C₁₃H₁₁Cl₂N [#2] | r2SCAN+rVV10 | effective mass of electrons: 11.00 mₑ
Cr1 Cu2 S4 Si1 [#121] | r2SCAN meta-GGA | effective mass of electrons: 1.20 mₑ
ZnPdF4 [C2/c] | r2SCAN meta-GGA | effective mass of electrons: 7.40 mₑ
Cl5 Fe1 Pd1 [#15] | r2SCAN+U+rVV10 | effective mass of electrons: 1.40 mₑ